| Crystal | Space group | Functional | Modulus of elasticity in shear [GPa] | Modulus of elasticity [GPa] |
|---|---|---|---|---|
| PbGaO(BO3) | Pnma | r²SCAN | 41 | 104 |
| SbTeSe$_4$ | P2/m | r²SCAN+rVV10 | 15 | 39 |
| CdCu$_2$GeTe$_2$Se$_2$ | Fmm2 | r²SCAN | 23 | 61 |
| Sr4Cu2O7 | C2/m | r²SCAN+U | 51 | 132 |
| CuTeSe | P2$_1$3 | r²SCAN+rVV10 | 26 | 70 |
| Ga$_3$Hg$_2$Cu$_3$Te$_8$ | P$\bar{4}$ | r²SCAN+rVV10 | 23 | 59 |
| Ni$_2$Nb$_3$ | I4/mmm | r²SCAN | 50 | 138 |
| Fe2Co3 | I4/mmm | r²SCAN | 122 | 304 |
| Lu2Mn2Si2C | C2/m | r²SCAN | 75 | 183 |
| Ga$_2$Sr$_3$O$_6$ | R$\bar{3}$ | r²SCAN+rVV10 | 41 | 107 |
| Cr2Te4O11 | P21/c | r²SCAN+U | 36 | 89 |
| chalcopyrite BeGeP$_2$ | - | r²SCAN | 71 | 169 |